B2C2Mg in Cmce; GGA-PBEsol; shear modulus of elasticity 106 GPa; Young modulus 262 GPa
AsCsGeIrRu in Imm2; r²SCAN; magnetic moment per atom 0.00 Bohr magnetons per atom
TiB2 in I41/amd; GGA-PBEsol; magnetic moment per atom 0.00 Bohr magnetons per atom
B6CP6Si in R3m, (11-20) surface plane; r²SCAN+rVV10; work function Φ 5.37 eV
magnesium indium sulfide in Pnma; G₀W₀@r²SCAN (with r²SCAN's spin-orbit coupling added); calculated direct bandgap E_g,dir (G0W0 with SOC) 3.09 eV; calculated direct QP gap minus fundamental QP gap (G_0W_0, SOC included) 0.00 eV
FeB-type manganese monoboride, (110) surface plane; r²SCAN; specific surface energy 2.82 J/m2
Mo6Os in C2/m; r²SCAN; shear modulus of elasticity 114 GPa; Young modulus 301 GPa
Y4AgSi3As2 in R-3m, (10-14) surface; r²SCAN; specific surface energy 1.17 J/m2
Ni4GeAs in P21/m, (210) surface, no spin; r²SCAN; work function Φ 4.85 eV
CaLi2OS in P63/mmc; HSE; calculated smallest direct band-gap energy E_g,dir 4.93 eV
lithium orthovanadate in I-42m; r²SCAN+rVV10; density 2.72 g/cm^3; signed distance to the hull of all other phases (positive above) 17 meV/atom; cohesive energy E_c 5.21 eV/atom
TaNbS4 in Pm; r²SCAN+rVV10; maximum on-site magnetic moment 0.47 Bohr magnetons; magnetization 0.00 T; E(lowest non-FM order) − E(FM) -34 meV per magnetic atom